First-principles data

compound & symmetry & case & theory & remark & result \\
\hline
SrMg2Rh2 & I4/mmm & Al substituting for Mg, 1 in 10 & DFT (LDA) & - & density of states within about 0.4 eV of the Fermi level 0.446 states/eV per atom \\
Mo2Rh2Pt5 & C2/m & (100) surface, 12.4 Å film & DFT-PBEsol & - & work function 5.13 eV \\
ZrPd$_{6}$Ga & P4/mmm & Cu on the Pd site (next to 2 Ga, 8 Pd and 2 Zr), 1 in 24 & HSE12s & doubtful & density of states within about 0.4 eV of the Fermi level 0.158 states/eV per atom \\
Sc$_{3}$Cu$_{2}$Ga$_{3}$ & Cmcm & Lu on the Sc site (next to 4 Cu, 7 Ga and 4 Sc), 1 in 18 & HLE17 & - & density of states within about 0.4 eV of the Fermi level 0.783 states/eV per atom \\
MgGeNb$_{2}$O$_{8}$ & Cm & Ti on the Nb site (site 2 of 2), 1 in 8 & DFT-PBEsol & doubtful & net spin moment of the cell 0.973 μB \\
Ti3Ir2NiInAl2 & Amm2 & (010) surface, 6.2 Å film & DFT-PBEsol & - & density of states within about 0.2 eV of the Fermi level 1.036 states/eV per atom \\
Ba$_{2}$VO$_{4}$ & P2$_{1}$/c & - & DFT-HSE06 & - & calculated gap between filled and empty levels 2.572 eV; largest spin moment on one atom 0.752 μB \\
TiCrC & R3m & - & MACE-MPA-0 (machine-learned potential) & - & shear modulus (Hill average) 54.54 GPa; Young's modulus (Hill average) 147.1 GPa; elastic constant C11 310.4 GPa; elastic constant C12 123.5 GPa; elastic constant C13 128.5 GPa; elastic constant C33 159.6 GPa \\